Computed values

Compound & Space group & Method & Result \\
\hline
strontium zinc phosphide Sr$_3$Zn$_2$P$_4$ & C2/m & LDA & frequency of the lowest Γ-point optical mode (negative values denote imaginary frequencies) 96.50 cm⁻¹ \\
intermetallic Sc$_8$Ru$_2$LiZn & I4/mmm & PET-OMat-S (machine-learned potential) & frequency of the lowest Γ-point optical mode (negative values denote imaginary frequencies) 77.25 cm⁻¹ \\
tin lead cadmium selenide Sn$_2$PbCdSe$_4$ & Cmmm & PBEsol & frequency of the lowest Γ-point optical mode (negative values denote imaginary frequencies) 37.08 cm⁻¹ \\
intermetallic Mn$_2$Pt$_3$Au$_3$ & Pmmm & PBEsol & frequency of the lowest Γ-point optical mode (negative values denote imaginary frequencies) 72.43 cm⁻¹ \\
intermetallic NaCd$_4$Bi$_3$ & P4/mmm & MACE-MPA-0 (machine-learned potential) & frequency of the lowest Γ-point optical mode (negative values denote imaginary frequencies) 14.58 cm⁻¹ \\
lithium niobium ruthenium silicide LiNbRuSi & F$\bar{4}$3m & LDA & frequency of the lowest Γ-point optical mode (negative values denote imaginary frequencies) 238.6 cm⁻¹ \\
intermetallic Sr$_3$Al$_2$Sn$_4$ & C2/m & r2SCAN & frequency of the lowest Γ-point optical mode (negative values denote imaginary frequencies) 45.87 cm⁻¹ \\
potassium silver gold sulfide K$_2$AgAuS$_2$ & P$\bar{6}$m2 & MACE-MPA-0 (machine-learned potential) & frequency of the lowest Γ-point optical mode (negative values denote imaginary frequencies) 41.78 cm⁻¹ \\
intermetallic Mg$_4$PdAu$_2$ & R$\bar{3}$m & PET-OMat-S (machine-learned potential) & frequency of the lowest Γ-point optical mode (negative values denote imaginary frequencies) 56.46 cm⁻¹ \\
Nb5WCo4 & P4/mmm & r2SCAN & frequency of the lowest Γ-point optical mode (negative values denote imaginary frequencies) 33.14 cm⁻¹ \\
intermetallic La$_3$ScTi$_5$Ga$_6$ & F222 & MACE-MPA-0 (machine-learned potential) & frequency of the lowest Γ-point optical mode (negative values denote imaginary frequencies) 17.44 cm⁻¹ \\
tin mercury selenide Sn$_5$HgSe$_6$ & C2/m & MACE-MPA-0 (machine-learned potential) & frequency of the lowest Γ-point optical mode (negative values denote imaginary frequencies) 27.03 cm⁻¹ \\
Cu3PSSe3 & Cm & r2SCAN & frequency of the lowest Γ-point optical mode (negative values denote imaginary frequencies) 62.90 cm⁻¹ \\
Al$_5$P$_2$AsSb$_2$ & I$\bar{4}$m2 & PBEsol & frequency of the lowest Γ-point optical mode (negative values denote imaginary frequencies) 50.74 cm⁻¹ \\
Y$_2$Si$_2$S$_7$ & C2/m & PBEsol & frequency of the lowest Γ-point optical mode (negative values denote imaginary frequencies) -157.4 cm⁻¹; average ε$_∞$ 6.346; direction-averaged n(0) 2.519 \\
Ga$_3$Al$_2$As$_4$Sb & Cm & PET-OMat-S (machine-learned potential) & frequency of the lowest Γ-point optical mode (negative values denote imaginary frequencies) 56.08 cm⁻¹ \\